| Crystal | Space group | System | Functional | Remark | Formation enthalpy [eV] |
|---|---|---|---|---|---|
| RhPb2 | I4/mcm | neutral O interstitial, 24-atom cell, Rh-rich | r²SCAN | doubtful: it includes the strain energy of another functional's geometry | -1.27 |
| rhombohedral CsGeBr3 | R3m | neutral Br interstitial, 35-atom cell, from the pure elements | GGA-PBEsol | - | 0.25 |